- TiTa2N in P4/nmm: hybrid DFT (HSE06) frequency of the lowest Γ-point optical mode (negative values denote imaginary frequencies) 74.07 cm^-1
- InYF6 in Fm-3m, No. 225: DFT (PBEsol) frequency of the lowest Γ-point optical mode (negative values denote imaginary frequencies) 13.92 cm^-1, relative permittivity ε_r (electronic contribution, averaged over directions) 2.054, zero-frequency electronic refractive index (directional average) 1.433, double refraction (n_e − n_o) 0.000
- Cu8Rh in I4/mmm, No. 139: DFT (r2SCAN) frequency of the lowest Γ-point optical mode (negative values denote imaginary frequencies) 137.3 cm^-1
- Zn2Ti6C in P4/mmm, No. 123: PET-MAD-S 1.6 (machine-learned potential) frequency of the lowest Γ-point optical mode (negative values denote imaginary frequencies) 125.3 cm^-1
- V3Sb in Pm-3n, No. 223, at the lattice parameters of V3Ge: hybrid DFT (HSE06) frequency of the lowest Γ-point optical mode (negative values denote imaginary frequencies) 129.8 cm^-1
- BSi2As in I-42d, No. 122, under 3 GPa pressure: PET-OMAD-S (machine-learned potential) frequency of the lowest Γ-point optical mode (negative values denote imaginary frequencies) 142.0 cm^-1
- scandium tantalate in P2_1/c, No. 14: DFT (r2SCAN) frequency of the lowest Γ-point optical mode (negative values denote imaginary frequencies) 74.15 cm^-1
- cadmium stannate in C2/m, No. 12: SevenNet-l3i5+D3(BJ) (machine-learned potential) frequency of the lowest Γ-point optical mode (negative values denote imaginary frequencies) 68.59 cm^-1
- SrAsH in P2_1/m, No. 11, +1.6% biaxial strain parallel to (010), zero out-of-plane strain: DFT (r2SCAN) frequency of the lowest Γ-point optical mode (negative values denote imaginary frequencies) 62.72 cm^-1
- SnO2 in Pbca, +1% biaxial strain in the (001) plane: hybrid DFT (HSE06) frequency of the lowest Γ-point optical mode (negative values denote imaginary frequencies) 48.26 cm^-1
- K2HgSe in Fm-3m: SevenNet-0 (machine-learned potential) frequency of the lowest Γ-point optical mode (negative values denote imaginary frequencies) 35.34 cm^-1
- rocksalt quicklime in Fm-3m, No. 225, -2% (110) biaxial strain: PET-OMat-S+D3(BJ) (machine-learned potential) frequency of the lowest Γ-point optical mode (negative values denote imaginary frequencies) 274.7 cm^-1
- AuInSb2 in P3m1, No. 156: PET-OMAD-S (machine-learned potential) frequency of the lowest Γ-point optical mode (negative values denote imaginary frequencies) 29.28 cm^-1
- AgAuCl6 in R-3, No. 148, -0.5% (0001) biaxial strain: hybrid DFT (HSE06) frequency of the lowest Γ-point optical mode (negative values denote imaginary frequencies) 55.16 cm^-1
- VHfSi2O7 in C2, No. 5: HISS frequency of the lowest Γ-point optical mode (negative values denote imaginary frequencies) 148.4 cm^-1
- BaCaIr2Ge6 in Amm2, at 12 GPa: MACE-MPA-0 (machine-learned potential) frequency of the lowest Γ-point optical mode (negative values denote imaginary frequencies) 80.58 cm^-1
- GaCo2Ru in Fm-3m, No. 225: PET-OMat-S (machine-learned potential) frequency of the lowest Γ-point optical mode (negative values denote imaginary frequencies) 162.4 cm^-1
- Rh2RuZrB in P4/mmm, No. 123: DFT (PBEsol) frequency of the lowest Γ-point optical mode (negative values denote imaginary frequencies) 126.4 cm^-1, ρ_ab (phonon-limited, 300 K) 39.43 uOhm cm, ρ_ph(300 K) along c 21.84 uOhm cm, electron-phonon mass enhancement parameter λ 0.453, mean free path of electrons at 300 K 5.591 nm
- AlCuNi2 in I4/mmm, No. 139: PET-OMat-S (machine-learned potential) frequency of the lowest Γ-point optical mode (negative values denote imaginary frequencies) 189.4 cm^-1
- Heusler InPd2Mn, under 2.5 GPa pressure: DFT (PBEsol) frequency of the lowest Γ-point optical mode (negative values denote imaginary frequencies) 126.1 cm^-1
- ordered Hg0.5Zn0.5Se0.5S0.5 in Cc, No. 9, uniaxial [010] strain of -2.4%: hybrid DFT (HSE06) frequency of the lowest Γ-point optical mode (negative values denote imaginary frequencies) 35.83 cm^-1
- Sr3PbS4 in P4/mmm, No. 123: DFT-LDA frequency of the lowest Γ-point optical mode (negative values denote imaginary frequencies) 44.24 cm^-1
- C40 chromium disilicide in P6_222, No. 180, -2% (0001) biaxial strain: BLYP frequency of the lowest Γ-point optical mode (negative values denote imaginary frequencies) 205.3 cm^-1
- SbAsV2O8 in P2, No. 3: PET-MAD-S 1.6 (machine-learned potential) frequency of the lowest Γ-point optical mode (negative values denote imaginary frequencies) -208.1 cm^-1